| formula | functional | remark | migration barrier of the Mo vacancy (along [001]) [eV] | migration barrier of the Mo vacancy (along [3-50]) [eV] | migration barrier of the Mo self-interstitial (along [001]) [eV] |
|---|---|---|---|---|---|
| Mo self-diffusion along the Σ17 (530)[001] symmetric tilt grain boundary in bcc Mo | RPBE | the same calculation in r2SCAN missed its lab check | 0.98 | 0.98 | 0.72 |